| Formula | Symmetry | System | Theory | Remark | Result |
|---|---|---|---|---|---|
| CH2C(O)CHO* + O* → CH2C(O)CO* + OH* on Cu(111) | - | - | rev-vdW-DF2 | - | C-H distance in the transition state (breaking bond) 1.40 Å; H-O distance in the transition state (forming bond) 1.24 Å; magnitude of the transition state's imaginary frequency (rigid slab) 1480 cm-1; net Bader charge on the adsorbate in the transition state -1.30 e; zero-point correction to the forward barrier -0.22 eV |
| gaseous AlMe(OSiMe3) | - | name: methyl(trimethylsiloxo)aluminium | ωB97M-V//ωB97X-D3(BJ) | not checked against measurements | vertical ionization energy 7.07 eV; adiabatic ionization energy (the cation is rearranged) 6.03 eV; vertical electron affinity 0.87 eV; adiabatic electron affinity 1.22 eV; anion vertical detachment energy 1.55 eV |
| cubic LuRu | No. 221 | cell and coordinates from the r²SCAN meta-GGA | HSE06 + Boltzmann transport with a constant mean free path | not checked against measurements | transverse orbital magnetoresistance Δρ/ρ (averaged over three axes, with field times mean free path at 100 T nm) 1.0 %; transverse orbital magnetoresistance Δρ/ρ (averaged over three axes, with field times mean free path at 1000 T nm) 19 %; longitudinal orbital magnetoresistance Δρ/ρ (averaged over three axes, with field times mean free path at 100 T nm) 0.33 %; longitudinal orbital magnetoresistance Δρ/ρ (averaged over three axes, with field times mean free path at 1000 T nm) 7.5 % |
| amorphous mixed oxide of indium, gallium and zinc in the atomic proportions 2:3:1 | - | Ga atom (bonded to 4 O; 3.93 Å from the defect) at an O vacancy (charge +2; the missing O was bonded to 1 In, 2 Ga and 1 Zn; nearest metals Ga at 1.9 Å, Ga at 2.2 Å, Zn at 2.3 Å, In at 2.7 Å and Ga at 3.0 Å) | LAK on r²SCAN geometries | such values missed their lab check; a learned potential made the glass | quadrupole coupling C_Q of ⁷¹Ga 13.7 MHz |